Q: What does r2SCAN give for hexagonal LaPt$_{4}$Zn$_{6}$ in P$\bar{6}$m2?
A: The mean Bader charge (La) is 1.70 e, the mean Bader charge (Pt) is -1.11 e and the mean Bader charge (Zn) is 0.46 e.

Task: estimate the r2SCAN + SOC result for Ni7Rh in Fm-3m.
Answer: orbital moments (spins along a, Rh) 0.049 μB

Q: What does r2SCAN+rVV10 give for orthorhombic Ba$_{2}$ZnBiAs in Cmc2$_{1}$?
A: The interband ε2 (3 eV) is 15 and the interband ε2 (5 eV) is 7.4.

Q: What does r2SCAN+U give for Zn2CoTeO6 in C2/c?
A: The mean spins with what they induce (Co) is 3 μB.